Calculated properties

Crystal; Case; Method; Remark; Core-level S 2p3/2 binding-energy shift (relative to S bonded to 3 O and C in gaseous MeSO3H) [eV]
hydroxylated β-Ga2O3(010), with 5.8 terminal OH and 5.8 bridging OH per nm²; "S atom (in CH3O3S; bonded to 3 O and C; accepting an H bond from O) of the adsorbed product of the step OH* + MeSO3H → O3SMe* + H2O, coverage 0.73 per nm²"; PBEsol ΔSCF on r2SCAN+rVV10 geometries; "not checked against measurements; the product may have lower forms"; -1.51